Simulation summary

PBEsol gives a neutral In vacancy in CeCu2In [Fm-3m] (32-atom cell) an average outward relaxation of the first-neighbor shell around the defect of 0.080 Å and a maximum host-atom displacement Δr_max of 0.080 Å.